Relaxed structures from a DFT study of Al on Zr's site next to La on Zr's site in HfZrO4 (Pc)

They can include metastable forms and reference structures, such as a clean host or a free molecule. Learned potentials proposed many of the starting structures, and made any amorphous part.

A periodic cell (AlHf24LaO96Zr22, charge -2), relaxed in HSE06:
144
Lattice="-5.2703 -10.0914 5.0721 -5.2277 5.0457 -10.1443 5.2845 -5.0457 -10.1443" pbc="T T T"
Zr -0.093 -1.157 -17.74
O -1.334 -4.872 -16.56
O -1.384 0.193 -16.479
O -0.685 -2.17 -15.917
Hf -2.317 -6.123 -15.182
Hf 0.222 -3.87 -15.213
Hf -2.403 -1.181 -15.205
O -1.379 -4.473 -14.137
O -3.856 -5.246 -13.951
O -3.798 -0.161 -13.966
O -1.177 0.204 -13.941
O -4.651 -7.853 -13.449
O -1.602 -6.824 -13.414
O -4.519 -2.871 -13.413
O 0.729 -2.839 -13.405
O -1.956 -2.057 -13.306
La -2.613 -8.744 -12.657
Zr -5.414 -6.199 -12.682
Zr -2.724 -3.884 -12.707
Zr 2.478 -3.906 -12.704
Zr -0.139 -1.18 -12.672
Zr -2.745 1.179 -12.678
Al -0.131 -6.459 -12.358
O 1.19 -5.384 -11.505
O -1.313 -4.921 -11.461
O -3.989 -5.238 -11.4
O 3.858 -4.875 -11.413
O -3.99 -0.189 -11.419
O -1.372 0.195 -11.391
O -4.046 -10.297 -11.328
O -1.257 -10.034 -11.301
O -0.744 -7.336 -10.874
O -5.959 -7.225 -10.857
O 1.925 -2.931 -10.864
O -5.92 -2.184 -10.86
O -3.321 2.196 -10.869
O -3.295 -2.885 -10.82
O -0.68 -2.201 -10.848
O -3.375 -7.85 -10.59
Hf 2.82 -6.231 -10.155
Hf 0.191 -3.934 -10.212
Hf -2.417 -1.19 -10.151
Hf -2.436 -11.29 -10.115
Hf 0.218 -8.988 -10.117
Hf -5.065 -8.911 -10.105
Hf -2.422 -6.174 -10.11
Hf -5.042 -3.874 -10.134
Hf -5.047 1.176 -10.149
O 1.422 -5.245 -8.92
O -6.424 -4.862 -8.863
O -1.186 -4.854 -8.886
O 4.032 -4.844 -8.88
O -3.807 -0.187 -8.907
O -6.441 0.182 -8.916
O -1.176 0.171 -8.877
O -3.806 -10.272 -8.837
O -1.184 -9.909 -8.821
O -3.811 -5.23 -8.848
O 0.694 -2.897 -8.35
O -7.159 -2.177 -8.351
O -1.91 -12.295 -8.332
O 0.702 -7.926 -8.319
O -7.172 -7.214 -8.327
O -1.916 -7.188 -8.276
O 3.345 -7.21 -8.333
O -4.532 -2.88 -8.324
O -1.925 -2.166 -8.313
O -4.558 2.147 -8.32
O -4.588 -7.952 -8.209
Zr -0.147 -11.283 -7.573
Zr -2.775 -8.897 -7.588
Zr 2.487 -8.897 -7.614
Zr -5.405 -6.221 -7.563
Zr -0.143 -6.235 -7.593
Zr -2.772 -3.853 -7.584
Zr 2.473 -3.868 -7.622
Zr -8.004 -3.842 -7.565
Zr -5.389 -1.171 -7.635
Zr -0.133 -1.205 -7.608
Zr -2.77 1.174 -7.605
O -9.278 -5.2 -6.352
O -4.01 -0.201 -6.375
O -4.019 -10.298 -6.308
O 1.231 -10.25 -6.34
O -1.41 -9.911 -6.307
O -4.03 -5.211 -6.294
O 1.229 -5.223 -6.349
O -6.658 -4.858 -6.314
O -1.396 -4.857 -6.333
O -1.385 0.178 -6.334
O -0.736 -12.286 -5.797
O -3.324 -7.906 -5.751
O 1.913 -7.887 -5.807
O -5.971 -7.245 -5.781
O -0.701 -7.221 -5.769
O -3.31 -2.855 -5.757
O 1.923 -2.854 -5.793
O -5.945 -2.193 -5.834
O -0.692 -2.187 -5.796
O -3.329 2.204 -5.828
O -8.554 -2.84 -5.693
Hf 0.185 -13.963 -5.059
Hf -2.471 -11.292 -5.072
Hf -5.072 -8.925 -5.073
Hf 0.185 -8.925 -5.068
Hf -2.438 -6.206 -5.05
Hf 0.192 -3.864 -5.075
Hf -2.441 -1.144 -5.068
Hf -7.699 -6.221 -5.043
Hf -5.038 -3.814 -5.01
O -9.172 -5.316 -3.856
O -3.765 -0.077 -3.903
O -3.839 -10.284 -3.801
O -1.235 -9.893 -3.807
O -3.766 -5.178 -3.775
O -6.325 -4.974 -3.849
O -1.171 -4.863 -3.813
O -1.157 0.169 -3.803
O -4.54 -7.931 -3.265
O 0.713 -2.863 -3.265
O -1.912 -2.158 -3.262
O -1.99 -12.235 -3.246
O -7.18 -7.231 -3.248
O -1.924 -7.211 -3.24
O -4.559 -2.816 -3.126
Zr -2.783 -8.918 -2.536
Zr -5.374 -6.264 -2.497
Zr -0.138 -6.221 -2.546
Zr -2.779 -3.819 -2.507
Zr -0.134 -1.175 -2.526
O -4.025 -10.287 -1.261
O -1.376 -4.857 -1.276
O -1.406 -9.886 -1.247
O -3.981 -5.271 -1.249
O -3.333 -7.912 -0.72
O -5.971 -7.307 -0.708
O -0.722 -2.192 -0.729
O -3.33 -2.913 -0.645
Hf -2.446 -11.267 0.01
Hf -5.06 -8.937 0.017
Hf -2.432 -6.221 -0.015
O -3.806 -10.263 1.278
O -3.831 -5.248 1.274
O -4.556 -7.917 1.845

A periodic cell (AlHf24LaO96Zr22, charge -2), relaxed in DD-r2SCAN (20.5% exact exchange):
144
Lattice="-5.2573 -10.0683 5.0593 -5.2122 5.0342 -10.1186 5.2723 -5.0342 -10.1186" pbc="T T T"
Zr -0.089 -1.154 -17.696
O -1.317 -4.855 -16.52
O -1.371 0.197 -16.437
O -0.678 -2.159 -15.863
Hf 0.222 -3.864 -15.177
Hf -2.397 -1.177 -15.168
Hf -2.309 -6.105 -15.147
O -1.385 -4.449 -14.112
O -3.852 -5.244 -13.921
O -3.796 -0.169 -13.934
O -1.181 0.21 -13.911
O -4.653 -7.852 -13.399
O -1.596 -6.786 -13.374
O -4.515 -2.878 -13.368
O 0.72 -2.845 -13.36
O -1.959 -2.043 -13.261
Zr -5.399 -6.184 -12.653
Zr -2.715 -3.878 -12.674
Zr 2.47 -3.901 -12.673
La -2.599 -8.714 -12.632
Zr -0.136 -1.176 -12.642
Zr -2.736 1.175 -12.647
Al -0.123 -6.437 -12.328
O 1.198 -5.377 -11.473
O -3.968 -5.234 -11.372
O -1.296 -4.905 -11.435
O 3.858 -4.859 -11.384
O -3.971 -0.194 -11.39
O -1.36 0.198 -11.364
O -4.025 -10.277 -11.302
O -1.247 -10.007 -11.277
O -0.736 -7.311 -10.844
O -5.938 -7.204 -10.816
O -3.282 -2.885 -10.779
O 1.926 -2.928 -10.825
O -5.9 -2.175 -10.819
O -0.674 -2.191 -10.807
O -3.308 2.186 -10.829
O -3.357 -7.841 -10.545
Hf 0.192 -3.926 -10.185
Hf -2.43 -11.26 -10.094
Hf 0.217 -8.967 -10.095
Hf -5.052 -8.895 -10.082
Hf -2.414 -6.159 -10.087
Hf 2.813 -6.214 -10.13
Hf -5.029 -3.869 -10.11
Hf -2.41 -1.185 -10.127
Hf -5.035 1.171 -10.125
O 1.411 -5.24 -8.899
O -1.19 -4.836 -8.868
O 4.014 -4.827 -8.863
O -3.804 -0.195 -8.889
O -6.433 0.189 -8.897
O -1.181 0.178 -8.859
O -3.805 -10.258 -8.82
O -1.19 -9.879 -8.806
O -3.809 -5.227 -8.83
O -6.417 -4.843 -8.845
O -1.913 -12.256 -8.301
O 0.692 -7.919 -8.291
O -7.162 -7.186 -8.296
O 3.329 -7.182 -8.302
O -4.528 -2.886 -8.294
O 0.684 -2.901 -8.318
O -7.149 -2.16 -8.321
O -1.928 -2.151 -8.283
O -4.554 2.131 -8.29
O -4.585 -7.946 -8.179
O -1.916 -7.16 -8.245
Zr -0.147 -11.255 -7.558
Zr -2.767 -8.878 -7.574
Zr 2.482 -8.879 -7.598
Zr -0.139 -6.219 -7.573
Zr 2.468 -3.859 -7.604
Zr -2.762 -3.847 -7.568
Zr -5.373 -1.167 -7.619
Zr -0.133 -1.2 -7.59
Zr -2.761 1.17 -7.588
Zr -5.389 -6.207 -7.547
Zr -7.98 -3.835 -7.547
O -3.99 -0.206 -6.359
O -4 -10.278 -6.295
O 1.239 -10.231 -6.325
O -1.397 -9.884 -6.295
O -9.243 -5.192 -6.335
O -4.011 -5.205 -6.28
O 1.235 -5.214 -6.331
O -6.63 -4.842 -6.3
O -1.383 -4.843 -6.318
O -1.374 0.182 -6.319
O -0.728 -12.252 -5.77
O 1.909 -7.871 -5.785
O -5.952 -7.225 -5.756
O 1.921 -2.85 -5.765
O -5.927 -2.184 -5.812
O -0.689 -2.177 -5.768
O -3.318 2.193 -5.8
O -3.312 -7.892 -5.727
O -0.695 -7.2 -5.741
O -3.297 -2.854 -5.731
O -8.526 -2.839 -5.658
Hf -2.464 -11.264 -5.062
Hf -5.059 -8.907 -5.064
Hf 0.185 -8.908 -5.057
Hf 0.189 -3.857 -5.063
Hf -2.439 -1.14 -5.056
Hf 0.183 -13.934 -5.047
Hf -7.679 -6.204 -5.032
Hf -2.433 -6.191 -5.04
Hf -5.026 -3.809 -5.002
O -9.154 -5.31 -3.85
O -3.774 -0.092 -3.891
O -3.838 -10.268 -3.797
O -1.24 -9.864 -3.804
O -3.764 -5.174 -3.77
O -6.312 -4.96 -3.846
O -1.178 -4.843 -3.806
O -1.166 0.177 -3.797
O -1.995 -12.195 -3.228
O -4.537 -7.924 -3.25
O -7.169 -7.204 -3.231
O -1.928 -7.184 -3.222
O 0.701 -2.868 -3.246
O -1.917 -2.142 -3.243
O -4.558 -2.818 -3.109
Zr -2.777 -8.899 -2.532
Zr -5.359 -6.248 -2.494
Zr -0.138 -6.206 -2.541
Zr -2.772 -3.813 -2.503
Zr -0.135 -1.17 -2.521
O -4.008 -10.266 -1.259
O -1.367 -4.844 -1.274
O -1.395 -9.86 -1.246
O -3.965 -5.26 -1.248
O -3.324 -7.898 -0.707
O -5.954 -7.284 -0.693
O -0.718 -2.183 -0.716
O -3.318 -2.911 -0.63
Hf -2.442 -11.238 0.009
Hf -5.05 -8.918 0.015
Hf -2.429 -6.205 -0.017
O -3.807 -10.247 1.271
O -3.832 -5.245 1.265
O -4.553 -7.912 1.852

A periodic cell (AlHf24LaO96Zr22, charge -2), relaxed in r2SCAN:
144
Lattice="-5.2808 -10.1022 5.078 -5.2348 5.0511 -10.1561 5.2962 -5.0511 -10.1561" pbc="T T T"
Zr -0.088 -1.158 -17.764
O -1.326 -4.872 -16.578
O -1.379 0.199 -16.495
O -0.679 -2.169 -15.919
Hf -2.315 -6.129 -15.204
Hf 0.225 -3.878 -15.235
Hf -2.405 -1.181 -15.227
O -1.382 -4.465 -14.161
O -3.864 -5.264 -13.972
O -3.808 -0.171 -13.986
O -1.181 0.213 -13.962
O -4.673 -7.881 -13.45
O -1.605 -6.812 -13.425
O -4.537 -2.889 -13.419
O 0.72 -2.858 -13.41
O -1.97 -2.049 -13.314
La -2.611 -8.746 -12.679
Zr -5.42 -6.204 -12.701
Zr -2.727 -3.891 -12.724
Zr 2.484 -3.913 -12.722
Zr -0.136 -1.181 -12.692
Zr -2.747 1.178 -12.697
Al -0.127 -6.459 -12.371
O 1.202 -5.396 -11.515
O -1.301 -4.926 -11.48
O -3.987 -5.251 -11.41
O 3.873 -4.875 -11.423
O -3.991 -0.195 -11.429
O -1.368 0.199 -11.403
O -4.045 -10.309 -11.342
O -1.256 -10.04 -11.315
O -0.74 -7.34 -10.881
O -5.964 -7.231 -10.854
O 1.934 -2.935 -10.863
O -5.927 -2.186 -10.857
O -3.323 2.196 -10.868
O -3.296 -2.892 -10.817
O -0.678 -2.203 -10.846
O -3.373 -7.863 -10.583
Hf 2.827 -6.235 -10.17
Hf 0.195 -3.94 -10.227
Hf -2.419 -1.189 -10.167
Hf -5.055 1.175 -10.165
Hf -2.439 -11.299 -10.133
Hf 0.22 -8.999 -10.134
Hf -5.073 -8.924 -10.122
Hf -2.424 -6.178 -10.125
Hf -5.049 -3.881 -10.149
O -3.816 -10.294 -8.853
O 1.422 -5.259 -8.934
O -3.821 -5.247 -8.861
O -6.44 -4.856 -8.876
O -1.191 -4.849 -8.903
O 4.037 -4.841 -8.895
O -3.817 -0.197 -8.922
O -6.457 0.193 -8.93
O -1.181 0.181 -8.891
O -1.19 -9.909 -8.837
O 0.684 -2.913 -8.35
O -7.184 -2.165 -8.352
O -1.925 -12.295 -8.333
O 0.692 -7.946 -8.322
O -7.196 -7.209 -8.328
O -1.928 -7.182 -8.277
O 3.34 -7.204 -8.333
O -4.551 -2.897 -8.326
O -1.939 -2.156 -8.315
O -4.578 2.136 -8.321
O -4.607 -7.973 -8.211
Zr -5.395 -1.17 -7.651
Zr -0.146 -11.293 -7.587
Zr -2.778 -8.908 -7.604
Zr 2.494 -8.909 -7.628
Zr -5.412 -6.227 -7.575
Zr -0.139 -6.24 -7.605
Zr -2.774 -3.859 -7.597
Zr 2.48 -3.873 -7.635
Zr -8.014 -3.848 -7.578
Zr -0.132 -1.204 -7.62
Zr -2.772 1.174 -7.619
O -9.288 -5.209 -6.356
O 1.238 -5.232 -6.353
O -4.011 -0.208 -6.38
O -4.021 -10.314 -6.315
O 1.24 -10.265 -6.345
O -1.407 -9.917 -6.314
O -4.033 -5.221 -6.298
O -6.664 -4.858 -6.319
O -1.393 -4.859 -6.339
O -1.383 0.184 -6.339
O -0.732 -12.296 -5.79
O 1.919 -7.896 -5.802
O -5.979 -7.253 -5.775
O -0.699 -7.227 -5.76
O 1.93 -2.857 -5.785
O -5.952 -2.194 -5.831
O -0.692 -2.187 -5.788
O -3.333 2.204 -5.82
O -3.328 -7.915 -5.746
O -3.312 -2.861 -5.75
O -8.566 -2.845 -5.677
Hf 0.186 -13.98 -5.068
Hf -2.473 -11.302 -5.082
Hf -5.08 -8.938 -5.085
Hf 0.187 -8.937 -5.078
Hf -7.712 -6.225 -5.052
Hf -2.443 -6.211 -5.061
Hf 0.192 -3.87 -5.085
Hf -2.449 -1.143 -5.077
Hf -5.047 -3.819 -5.019
O -9.19 -5.331 -3.864
O -6.337 -4.975 -3.86
O -3.786 -0.094 -3.905
O -3.85 -10.305 -3.81
O -1.24 -9.894 -3.817
O -3.776 -5.193 -3.781
O -1.179 -4.856 -3.821
O -1.166 0.18 -3.811
O -4.562 -7.953 -3.262
O 0.701 -2.879 -3.259
O -1.928 -2.145 -3.256
O -2.004 -12.235 -3.241
O -7.205 -7.225 -3.242
O -1.94 -7.206 -3.235
O -4.581 -2.826 -3.121
Zr -0.138 -6.226 -2.554
Zr -2.787 -8.929 -2.544
Zr -5.38 -6.269 -2.505
Zr -2.783 -3.823 -2.515
Zr -0.133 -1.174 -2.533
O -4.029 -10.301 -1.26
O -1.376 -4.859 -1.276
O -1.403 -9.893 -1.247
O -3.986 -5.279 -1.248
O -3.338 -7.922 -0.707
O -5.98 -7.311 -0.692
O -0.722 -2.193 -0.717
O -3.334 -2.917 -0.631
Hf -2.451 -11.277 0.006
Hf -5.071 -8.949 0.013
Hf -2.438 -6.226 -0.019
O -3.818 -10.284 1.276
O -3.845 -5.265 1.271
O -4.577 -7.94 1.858
